Relaxed structures from a DFT study of these cases:
- C on O's site with added H near the interface of amorphous HfO2 on amorphous InGaZn4O7
- C on O's site near the interface of amorphous HfO2 on amorphous InGaZn4O7

They can include metastable forms and reference structures, such as a clean host or a free molecule. Learned potentials proposed many of the starting structures, and made any amorphous part.

A periodic cell (CGa11HHf40In11O156Zn44, charge +1), relaxed in r2SCAN:
264
Lattice="11 0 0 0 11 0 0 0 26.5684" pbc="T T T"
O 4.403 8.631 0.141
O 10.954 7.132 0.564
O 2.964 6.485 0.662
In 1.465 2.538 0.855
O 6.782 8.982 0.903
O 9.714 9.514 0.867
Zn 0.144 10.807 1.044
Zn 7.346 7.123 1.115
O 6.175 5.569 1.308
Zn 5.898 1.816 1.443
Zn 2.861 8.381 1.436
O 1.881 9.995 1.38
O 1.301 4.499 1.489
O 5.18 10.996 1.524
In 7.985 10.529 1.581
O 10.851 1.586 2.015
Zn 4.422 6.009 1.971
Zn 3.328 0.074 2.128
Zn 10.159 7.938 2.183
O 7.79 1.463 2.293
O 2.612 1.863 2.481
Zn 5.543 9.146 2.487
O 5.377 3.276 2.574
O 8.89 4.142 2.674
Zn 6.917 4.385 2.688
Ga 9.291 2.378 2.757
O 8.415 7.277 2.787
O 4.238 7.814 2.86
Zn 1.464 5.187 3.241
O 3.446 5.434 3.619
O 7.039 9.967 3.567
Zn 0.973 1.851 3.722
In 3.716 3.223 3.737
O 0.094 6.495 3.665
O 10.285 9.167 3.879
O 3.967 10.578 3.988
In 9.023 5.729 4.121
Zn 5.77 0.226 4.366
O 1.704 3.529 4.449
O 9.946 1.875 4.489
Zn 8.208 8.727 4.477
O 7.069 4.905 4.613
Ga 3.634 7.076 4.572
O 2.179 8.346 4.571
Zn 10.155 10.938 4.654
Ga 0.394 7.941 4.773
O 5.007 2.042 5.003
O 1.247 0.298 5.101
Ga 2.719 10.033 5.151
Zn 6.332 3.366 5.42
O 8.254 7.217 5.681
O 5.025 7.406 5.725
Zn 1 4.657 5.923
O 10.011 4.956 5.871
O 8.88 10.371 6.005
Zn 9.518 3.063 6.065
Zn 6.5 6.163 6.09
O 2.315 6.065 6.264
O 6.021 10.839 6.393
O 0.048 7.93 6.575
Ga 1.13 1.312 6.674
Zn 4.627 1.261 6.721
O 7.73 2.435 6.66
O 5.318 4.523 6.82
Zn 5.334 8.998 6.778
Ga 7.707 0.529 6.866
O 0.378 2.944 6.92
O 3.291 9.536 6.862
In 9.434 6.553 7.325
Zn 10.111 9.554 7.323
O 2.812 1.143 7.423
Zn 3.66 5.256 7.436
Zn 1.955 7.578 7.531
O 0.173 0.164 7.776
O 7.566 5.585 7.99
O 5.209 2.031 8.396
In 6.533 3.682 8.351
O 6.319 8.363 8.408
Ga 2.6 10.441 8.445
O 8.185 0.27 8.601
Zn 0.575 3.847 8.709
O 2.54 4.103 8.81
O 10.657 5.566 8.751
O 3.475 6.819 8.825
O 9.448 8.376 8.804
O 1.553 8.959 8.857
Zn 3.222 2.328 9.153
Ga 0.15 0.836 9.51
Zn 4.552 8.322 9.46
In 7.741 9.428 9.608
O 4.119 10.208 9.57
Zn 5.452 0.706 9.714
In 6.674 6.431 9.684
O 10.616 2.532 9.787
O 1.967 0.712 9.867
O 5.294 4.819 10.07
Zn 8.216 1.397 10.192
O 7.303 3.133 10.262
In 0.064 8.928 10.272
In 3.278 5.424 10.407
Ga 10.157 5.893 10.459
O 10.133 10.751 10.595
O 6.787 10.994 10.805
O 4.11 1.947 10.917
O 8.338 6.022 10.946
O 5.745 7.787 10.928
Zn 5.564 3.247 11.31
O 0.268 7.144 11.252
In 3.326 10.857 11.512
O 8.325 8.93 11.628
Zn 10.829 2.639 11.729
Zn 8.387 4.045 11.714
O 10.392 4.528 11.69
O 2.334 4.358 11.918
O 1.591 9.701 11.911
O 8.904 1.981 11.987
O 3.508 6.706 12.213
Zn 1.945 7.878 12.27
Zn 2.698 2.511 12.368
Zn 9.253 10.533 12.361
Zn 6.651 9.965 12.455
Zn 8.175 7.247 12.559
O 4.699 9.602 12.595
Ga 4.977 7.731 12.677
H 7.187 1.186 12.86
O 0.9 1.779 13.021
C 8.266 1.194 13.082
Zn 0.117 5.57 13.132
O 5.518 3.376 13.273
O 3.677 0.931 13.382
O 6.425 6.819 13.462
Zn 2.835 5.221 13.614
O 8.259 4.203 13.667
Zn 1.083 10.785 13.677
O 9.503 6.688 13.917
O 1.361 6.952 13.863
O 10.274 9.847 13.879
Zn 6.43 4.921 14.024
O 7.092 9.439 14.288
O 2.783 3.251 14.361
Zn 10.785 8.078 14.435
Ga 8.463 2.508 14.533
Zn 4.132 10.224 14.515
Hf 4.508 2.349 14.707
O 10.892 4.378 14.707
O 4.51 8.101 14.735
O 2.237 9.559 14.779
Hf 0.883 2.607 15.053
Hf 8.739 10.224 15.268
Hf 9.224 5.306 15.416
O 1.282 0.734 15.521
O 3.034 5.712 15.495
Hf 2.592 7.686 15.533
Hf 6.469 7.788 15.539
O 9.934 1.943 15.582
O 7.22 5.843 15.699
O 4.852 0.676 15.893
O 4.992 3.776 16.096
O 8.501 8.312 16.079
O 8.109 3.608 16.151
O 0.656 7.934 16.243
O 7.648 0.654 16.252
O 10.238 10.025 16.586
O 1.756 3.27 16.801
Hf 1.328 10.283 16.894
O 5.347 6.636 17.047
O 5.946 9.16 16.972
Hf 3.299 4.627 17.18
O 9.762 6.031 17.219
O 2.916 8.844 17.226
Hf 8.806 2.029 17.438
Hf 6.554 4.739 17.456
Hf 10.077 8.062 17.507
Hf 5.92 0.126 17.551
O 1.988 0.702 18.098
O 10.214 3.508 18.205
Hf 4.486 7.983 18.224
O 2.946 6.289 18.308
O 10.298 0.994 18.351
O 7.324 3.047 18.428
O 4.862 4.343 18.535
Hf 0.943 2.307 18.551
O 0.266 9.438 18.691
O 7.665 0.504 18.761
O 7.629 5.873 18.803
O 8.682 8.729 18.885
O 4.807 9.976 18.887
O 5.154 1.556 19.168
O 2.332 3.849 19.182
Hf 9.513 5.132 19.265
O 0.306 6.917 19.362
Hf 9.419 10.599 19.6
O 5.625 7.492 19.849
Hf 4.196 3.264 20.113
Hf 1.842 5.713 20.103
Hf 7.655 7.729 20.308
Hf 7.22 2.067 20.361
Hf 1.081 8.789 20.4
Hf 4.38 0.01 20.502
O 8.631 3.727 20.525
O 0.696 2.032 20.557
O 2.776 7.597 20.623
O 2.422 10.329 20.553
O 9.013 1.188 20.799
O 10.962 4.705 20.752
O 9.005 6.471 20.952
O 5.892 3.462 21.129
O 10.911 10.382 21.086
O 3.37 1.685 21.183
O 3.558 5.003 21.2
O 6.219 0.509 21.338
O 8.388 9.558 21.26
Hf 10.074 2.767 21.584
Hf 4.692 7.435 21.696
Hf 1.621 0.716 21.874
O 4.711 9.503 21.873
O 10.973 8.024 22.085
O 6.72 8.048 22.167
O 1.413 5.973 22.326
Hf 10.221 5.926 22.502
O 5.761 5.929 22.622
O 7.79 2.514 22.676
Hf 6.579 10.095 22.731
O 10.854 1.177 22.949
Hf 9.9 9.891 22.876
O 1.739 3.269 22.967
Hf 6.561 4.112 22.996
O 1.679 9.746 23.034
O 10.304 3.965 23.221
Hf 2.954 4.699 23.155
O 8.281 5.516 23.442
O 3.577 7.323 23.38
Hf 1.544 7.736 23.493
O 4.638 3.523 23.645
O 8.291 10.909 23.554
O 2.369 1.016 23.813
O 8.85 8.29 23.788
Hf 7.117 7.112 24.099
O 5.732 0.602 24.19
Hf 0.553 2.478 24.505
O 10.956 6.733 24.489
O 6.047 8.908 24.503
Hf 7.759 1.533 24.657
O 10.8 9.688 24.749
Hf 4.072 1.917 24.858
Zn 9.159 4.16 24.928
O 2.457 5.705 24.863
O 7.213 3.613 24.983
O 9.552 2.107 25.101
Hf 1.866 10.445 25.053
O 5.609 6.123 25.239
O 2.149 8.419 25.316
Hf 3.925 7.173 25.484
O 2.419 2.937 25.603
Hf 9.853 8.119 25.661
O 3.692 0.058 25.774
O 0.001 4.115 25.759
O 8.19 7.023 25.913
O 0.82 0.911 26.054
Hf 5.571 10.197 26.067
O 7.292 0.391 26.3
Zn 5.926 4.42 26.271
O 5.152 2.609 26.367
Hf 1.102 5.664 26.422

A periodic cell (CGa11HHf40In11O156Zn44, charge +1, net moment 2 μB), relaxed in r2SCAN:
264
Lattice="11 0 0 0 11 0 0 0 26.5684" pbc="T T T"
O 4.394 8.618 0.132
O 10.95 7.123 0.555
O 2.957 6.474 0.653
In 1.485 2.519 0.85
O 6.776 8.975 0.912
O 9.718 9.503 0.876
Zn 7.34 7.116 1.114
Zn 0.157 10.792 1.053
O 6.177 5.556 1.318
Zn 5.902 1.802 1.436
Zn 2.863 8.369 1.439
O 1.296 4.481 1.478
O 1.868 9.97 1.466
O 5.177 10.984 1.529
In 7.989 10.52 1.582
O 10.864 1.579 2.022
Zn 4.424 6.013 1.966
Zn 3.33 0.059 2.149
Zn 10.166 7.931 2.179
O 7.799 1.448 2.311
O 2.631 1.859 2.479
Zn 5.542 9.145 2.502
O 5.401 3.25 2.59
O 8.904 4.129 2.674
Zn 6.93 4.371 2.692
Ga 9.303 2.365 2.768
O 8.424 7.26 2.786
O 4.242 7.805 2.866
Zn 1.47 5.176 3.226
O 3.45 5.425 3.614
O 7.052 9.958 3.58
Zn 0.987 1.839 3.714
In 3.733 3.218 3.739
O 0.112 6.506 3.652
O 10.262 9.173 3.909
O 3.994 10.575 4.005
In 9.049 5.71 4.118
Zn 5.791 0.238 4.372
O 1.718 3.523 4.446
Zn 8.207 8.679 4.44
O 9.957 1.875 4.51
O 7.095 4.882 4.624
Ga 3.634 7.058 4.585
O 2.195 8.348 4.575
Zn 10.136 10.939 4.706
Ga 0.406 7.953 4.764
O 5.027 2.057 5.029
O 1.273 0.296 5.088
Ga 2.74 10.03 5.161
Zn 6.36 3.363 5.457
O 8.272 7.198 5.675
O 5.048 7.382 5.716
Zn 1.046 4.683 5.921
O 10.047 4.957 5.863
Zn 9.558 3.065 6.09
Zn 6.527 6.142 6.087
O 8.902 10.397 6.105
O 2.368 6.084 6.283
O 6.01 10.846 6.384
Ga 1.18 1.347 6.636
O 0.09 7.931 6.572
O 7.766 2.422 6.73
Zn 5.369 8.988 6.737
Zn 4.668 1.301 6.758
Ga 7.692 0.506 6.924
O 0.448 2.985 6.927
O 5.353 4.502 6.876
O 3.3 9.5 6.879
In 9.469 6.563 7.319
O 2.849 1.14 7.406
Zn 10.202 9.557 7.351
Zn 3.71 5.294 7.47
Zn 1.986 7.649 7.544
O 0.117 0.28 7.709
O 7.631 5.52 7.977
In 6.6 3.637 8.394
O 6.353 8.347 8.353
O 5.231 2.018 8.497
Ga 2.661 10.455 8.454
O 7.712 0.272 8.743
Zn 0.625 3.874 8.711
O 10.684 5.565 8.735
O 3.493 6.896 8.848
O 9.422 8.385 8.752
O 1.475 9.072 8.843
O 2.587 4.141 8.88
Zn 3.31 2.354 9.187
Ga 0.235 0.913 9.44
Zn 4.632 8.356 9.447
Zn 5.765 0.518 9.563
In 6.725 6.45 9.6
O 4.202 10.254 9.581
O 2.035 0.76 9.834
O 10.651 2.58 9.811
In 7.736 9.326 9.769
O 5.32 4.899 10.028
In 10.962 8.933 10.309
Zn 8.299 1.347 10.421
O 7.354 3.098 10.399
In 3.245 5.507 10.434
O 10.095 10.875 10.396
Ga 10.271 5.909 10.465
O 8.42 6.111 10.878
O 6.025 7.963 10.864
O 4.037 2.111 11.03
O 0.53 7.097 11.09
O 6.904 10.949 11.063
Zn 5.506 3.405 11.324
O 8.923 8.865 11.509
In 3.331 10.972 11.502
Zn 8.399 4.245 11.618
O 10.398 4.536 11.716
Zn 10.782 2.624 11.762
O 1.585 9.779 11.919
O 2.254 4.572 12.072
O 3.677 6.825 12.13
Zn 2.049 7.94 12.206
O 9.101 1.592 12.336
Zn 9.437 10.612 12.264
H 6.417 1.795 12.422
Zn 2.699 2.657 12.372
Zn 8.3 7.363 12.543
Ga 5.139 7.869 12.573
O 4.673 9.664 12.56
Zn 6.423 10.517 12.853
O 1.005 1.783 12.968
Zn 0.512 5.449 13.081
O 5.108 3.959 13.207
O 3.807 0.925 13.429
O 6.545 6.994 13.42
C 6.561 1.599 13.491
O 8.166 4.108 13.547
Zn 3.413 5.126 13.608
Zn 1.058 10.808 13.689
O 1.385 7.09 13.804
O 9.547 6.65 13.877
O 10.206 9.951 13.906
Ga 8.406 2.313 13.978
Zn 6.456 5.063 13.981
O 7.183 9.556 14.287
O 2.853 3.15 14.393
Zn 10.743 8.092 14.373
O 10.875 4.251 14.61
Zn 4.095 10.241 14.588
O 4.535 8.182 14.729
Hf 4.659 2.304 14.753
O 2.215 9.671 14.851
Hf 1.007 2.626 15.005
O 9.512 1.608 15.252
Hf 9.248 5.249 15.346
O 3.092 5.724 15.443
Hf 2.591 7.692 15.446
Hf 8.779 10.283 15.416
Hf 6.501 7.827 15.548
O 1.05 0.772 15.575
O 7.237 5.873 15.615
O 4.759 0.711 16.015
O 5.042 3.788 16.079
O 8.485 8.333 16.111
O 8.162 3.715 16.207
O 0.662 7.941 16.186
O 7.54 0.532 16.434
O 10.261 9.982 16.682
O 1.779 3.288 16.784
Hf 1.339 10.252 16.895
O 5.39 6.618 17.024
O 5.904 9.143 17.003
O 9.794 6.007 17.103
Hf 3.327 4.639 17.168
O 2.931 8.804 17.185
Hf 8.719 2.067 17.302
Hf 6.593 4.741 17.403
Hf 10.137 7.99 17.525
Hf 5.867 0.108 17.646
O 1.957 0.695 18.09
O 10.227 3.508 18.092
Hf 4.488 7.962 18.202
O 10.2 1.024 18.298
O 2.95 6.274 18.305
O 7.253 2.955 18.376
Hf 0.907 2.301 18.521
O 4.872 4.324 18.512
O 7.686 5.854 18.739
O 0.386 9.346 18.687
O 7.571 0.413 18.905
O 8.75 8.697 18.911
O 4.762 9.924 18.961
O 5.111 1.526 19.195
O 2.316 3.84 19.17
Hf 9.568 5.127 19.194
O 0.199 6.759 19.231
Hf 9.377 10.62 19.582
O 5.628 7.444 19.841
Hf 4.191 3.267 20.096
Hf 1.809 5.692 20.086
Hf 7.218 2.041 20.346
Hf 7.662 7.71 20.299
O 8.648 3.676 20.429
Hf 1.115 8.853 20.448
O 0.648 2.028 20.525
Hf 4.378 0.015 20.555
O 2.737 7.58 20.623
O 2.415 10.37 20.59
O 8.994 1.155 20.84
O 10.949 4.681 20.752
O 8.973 6.425 20.947
O 5.891 3.454 21.116
O 10.883 10.394 21.069
O 3.355 1.71 21.189
O 3.531 4.987 21.197
O 8.354 9.545 21.273
O 6.193 0.529 21.403
Hf 10.03 2.767 21.582
Hf 4.689 7.407 21.687
Hf 1.599 0.778 21.875
O 4.714 9.475 21.885
O 10.957 7.998 22.058
O 6.712 8.009 22.163
O 1.392 5.944 22.321
Hf 10.197 5.915 22.49
O 5.736 5.907 22.636
O 7.821 2.542 22.672
Hf 6.597 10.057 22.72
O 1.699 3.213 22.932
Hf 9.896 9.891 22.866
O 10.837 1.166 22.966
Hf 6.53 4.093 22.992
O 1.621 9.726 23.002
Hf 2.911 4.653 23.142
O 10.285 3.96 23.222
O 8.262 5.502 23.45
O 3.565 7.322 23.37
Hf 1.531 7.71 23.477
O 4.606 3.498 23.635
O 8.286 10.905 23.559
O 2.392 0.986 23.797
O 8.839 8.283 23.783
Hf 7.106 7.098 24.104
O 5.721 0.609 24.223
Hf 0.513 2.479 24.515
O 10.944 6.731 24.48
O 6.056 8.909 24.504
Hf 7.745 1.521 24.658
O 2.439 5.694 24.844
O 10.779 9.693 24.752
Hf 4.067 1.894 24.864
Zn 9.124 4.162 24.92
O 7.175 3.591 24.982
Hf 1.846 10.436 25.017
O 9.531 2.107 25.124
O 5.598 6.12 25.251
O 2.137 8.417 25.297
Hf 3.908 7.163 25.472
O 2.387 2.937 25.573
Hf 9.846 8.113 25.653
O 3.666 0.04 25.787
O 10.969 4.122 25.751
O 8.185 7.016 25.915
O 0.819 0.895 26.053
Hf 5.558 10.19 26.07
O 7.281 0.395 26.315
Zn 5.905 4.411 26.277
O 5.106 2.614 26.391
Hf 1.091 5.65 26.413

A periodic cell (CGa11HHf40In11O156Zn44, charge +4, net moment 1 μB), relaxed in r2SCAN:
264
Lattice="11 0 0 0 11 0 0 0 26.5684" pbc="T T T"
O 4.442 8.657 0.255
O 3.002 6.5 0.617
O 0.019 7.148 0.559
O 9.635 9.463 0.846
In 1.438 2.503 0.851
O 6.599 8.774 0.851
Zn 0.109 10.758 0.989
Zn 7.333 6.961 1.089
O 6.158 5.438 1.305
Zn 5.922 1.773 1.369
O 1.848 9.937 1.365
O 1.37 4.476 1.46
Zn 2.771 8.301 1.485
O 5.243 10.947 1.453
In 7.868 10.416 1.555
Zn 3.347 0.043 1.978
O 10.83 1.51 1.99
Zn 4.406 5.924 1.97
Zn 10.166 7.874 2.17
O 7.751 1.357 2.29
O 2.586 1.763 2.45
O 5.298 3.155 2.506
O 8.866 4.022 2.611
Zn 5.382 9.114 2.563
Zn 6.871 4.214 2.672
O 8.415 7.175 2.734
Ga 9.266 2.258 2.752
O 4.135 7.704 2.88
Zn 1.451 5.107 3.227
O 7.027 9.839 3.505
O 3.437 5.318 3.619
O 0.093 6.445 3.622
Zn 0.946 1.712 3.7
In 3.684 3.108 3.728
O 4.042 10.466 3.831
O 10.226 9.103 3.889
In 9.014 5.588 4.048
Zn 5.817 0.221 4.31
O 1.656 3.417 4.383
Zn 8.185 8.554 4.382
O 9.905 1.753 4.496
O 7.068 4.688 4.587
Ga 3.527 6.955 4.605
Ga 0.377 7.888 4.744
O 2.163 8.326 4.665
Zn 10.083 10.836 4.754
O 4.952 1.955 5.063
Ga 2.78 10.03 5.052
O 1.296 0.265 5.151
Zn 6.311 3.229 5.542
O 8.157 7.059 5.614
O 4.963 7.297 5.697
Zn 0.998 4.555 5.841
O 9.996 4.851 5.799
Zn 6.433 6.045 5.902
Zn 9.526 2.959 6.077
O 2.321 5.94 6.215
O 8.969 10.228 6.22
O 6.146 10.749 6.266
O 10.962 7.759 6.509
Zn 5.455 8.922 6.594
Zn 4.584 0.985 6.732
Ga 1.119 1.302 6.712
O 3.61 9.905 6.721
O 7.799 2.271 6.79
O 0.393 2.954 6.928
O 5.48 4.509 6.934
Ga 7.748 0.368 6.973
In 9.407 6.419 7.229
Zn 3.747 5.223 7.375
Zn 10.358 9.419 7.431
O 2.747 1.191 7.604
Zn 1.603 7.119 7.718
O 10.951 0.324 7.784
O 7.859 5.28 8.169
O 6.346 8.127 8.22
Ga 2.688 10.379 8.347
O 5.292 1.87 8.395
In 6.698 3.471 8.433
O 1.474 8.955 8.463
Zn 0.698 3.996 8.625
O 2.668 4.088 8.745
O 10.994 5.821 8.662
O 7.583 0.015 8.826
O 3.397 6.721 8.804
O 9.546 8.169 8.841
Zn 3.475 2.393 9.086
Zn 4.542 8.198 9.21
Zn 5.682 0.344 9.519
Ga 0.138 1.011 9.495
In 7.785 9.014 9.519
O 4.16 10.093 9.535
In 6.65 6.223 9.562
O 1.76 0.191 9.914
O 10.934 2.728 9.867
O 5.405 4.59 10.108
Ga 10.187 6.387 10.266
In 0.52 9.348 10.281
Zn 8.189 1.138 10.435
O 7.597 3.002 10.382
In 3.396 5.284 10.393
O 9.973 10.884 10.461
O 5.758 7.717 10.689
O 3.873 1.916 10.941
O 8.355 6.366 10.852
O 0.267 7.551 11.197
O 6.415 0.643 11.319
Zn 5.757 2.643 11.413
Zn 8.466 4.37 11.506
O 10.39 4.922 11.519
In 3.393 10.87 11.505
Zn 0.434 3.319 11.623
O 8.004 9.151 11.588
O 2.244 4.316 11.869
O 3.462 6.682 12.088
O 1.635 9.796 12.162
Zn 9.403 10.29 12.246
Ga 4.97 7.688 12.345
Zn 1.904 7.889 12.352
O 8.915 1.451 12.458
Zn 2.748 2.484 12.473
Zn 8.05 7.413 12.627
O 4.633 9.488 12.577
Zn 6.503 10.147 12.557
O 0.818 2.011 13.016
Zn 10.845 5.787 13.188
O 5.606 3.215 13.308
O 8.165 4.618 13.418
O 3.633 0.838 13.483
C 8.264 1.719 13.482
O 6.195 6.905 13.469
Zn 2.726 5.306 13.565
H 7.427 1.033 13.747
Zn 0.949 10.923 13.78
Zn 6.33 4.956 13.91
O 1.379 6.881 13.87
O 9.507 7.048 13.881
O 9.996 10.129 13.992
O 7.187 9.323 14.204
O 2.82 3.316 14.378
Ga 8.853 3.27 14.573
Zn 10.844 8.392 14.565
Zn 3.902 10.209 14.567
O 10.524 4.469 14.686
Hf 4.531 2.35 14.756
Hf 0.829 2.736 15.013
O 1.744 9.43 15.019
O 4.284 8.399 15.135
O 3.166 5.766 15.438
O 1.312 0.874 15.511
Hf 6.185 7.853 15.563
Hf 8.499 9.947 15.64
O 10.002 2.153 15.694
O 7.01 5.932 15.669
Hf 9.114 5.925 15.657
Hf 2.348 7.591 15.774
O 4.888 0.708 15.919
O 5.011 3.784 16.116
O 7.754 0.764 16.235
O 8.197 3.914 16.246
O 0.374 7.279 16.214
O 8.612 7.889 16.18
O 10.323 9.716 16.55
O 6.675 9.463 16.741
O 1.631 3.416 16.775
Hf 1.239 10.484 17.019
Hf 3.253 4.608 17.08
O 5.253 6.901 17.212
Hf 8.865 2.148 17.419
O 2.573 8.882 17.428
Hf 6.042 0.21 17.488
Hf 6.47 4.886 17.463
O 9.661 5.944 17.621
Hf 10.256 7.936 17.786
O 2.14 0.867 18.107
O 10.424 0.918 18.132
O 2.736 6.288 18.09
Hf 0.967 2.381 18.537
O 10.153 3.401 18.505
O 4.787 4.426 18.494
Hf 4.099 7.914 18.51
O 7.545 3.396 18.61
O 4.843 9.932 18.638
O 7.761 0.708 18.747
O 8.693 8.851 18.832
O 0.248 9.564 18.817
O 7.385 6.034 18.868
O 5.244 1.605 19.116
O 2.318 3.884 19.157
Hf 9.046 4.914 19.373
O 0.479 7.154 19.434
Hf 9.491 10.668 19.6
O 5.595 7.614 19.873
Hf 4.189 3.281 20.069
Hf 1.791 5.703 20.081
Hf 7.632 7.83 20.225
Hf 4.42 10.993 20.326
Hf 7.206 2.062 20.443
O 2.955 7.621 20.372
O 2.478 10.344 20.446
O 0.826 2.056 20.536
Hf 1.126 8.836 20.491
O 9.112 1.362 20.739
O 10.882 4.756 20.68
O 9.021 6.545 20.781
O 5.87 3.537 21.034
O 3.461 1.644 21.131
O 8.443 3.849 21.08
O 3.543 5.037 21.115
O 10.944 10.454 21.137
O 6.265 0.4 21.184
O 8.453 9.626 21.234
Hf 10.252 2.813 21.576
Hf 4.75 7.508 21.725
Hf 1.711 0.698 21.833
O 4.693 9.563 21.824
O 6.756 8.095 22.149
O 10.9 8.069 22.14
O 1.42 6.098 22.206
Hf 10.21 5.967 22.376
O 7.393 2.263 22.727
O 5.729 5.954 22.682
Hf 6.547 10.139 22.726
Hf 6.819 4.197 22.782
O 10.946 1.291 22.905
O 1.769 9.723 22.932
Hf 9.848 9.917 22.884
O 1.824 3.414 23.028
Hf 3.115 4.816 23.113
O 10.326 4.017 23.22
O 8.316 5.686 23.249
O 3.51 7.274 23.307
Hf 1.482 7.75 23.547
O 4.694 3.574 23.605
O 8.27 10.948 23.56
O 2.428 1.045 23.755
O 8.769 8.399 23.884
Hf 7.112 7.122 24.106
O 5.679 0.489 24.152
Hf 0.621 2.524 24.48
O 10.945 6.716 24.506
O 5.85 8.808 24.475
Hf 7.677 1.596 24.673
O 10.911 9.59 24.69
Hf 4.107 1.989 24.766
O 7.368 3.802 24.83
O 2.481 5.751 24.846
O 9.528 2.109 25.014
Zn 9.268 4.157 24.981
Hf 1.905 10.487 24.99
O 5.623 6.153 25.294
O 2.301 8.502 25.291
Hf 3.965 7.204 25.431
O 2.524 2.901 25.658
Hf 9.843 8.1 25.667
O 3.677 0.112 25.794
O 0.07 4.073 25.785
O 8.218 6.934 25.907
O 0.816 0.903 25.999
Hf 5.531 10.239 25.974
O 5.51 2.484 26.143
O 7.316 0.228 26.233
Zn 6.03 4.412 26.164
Hf 1.154 5.662 26.421
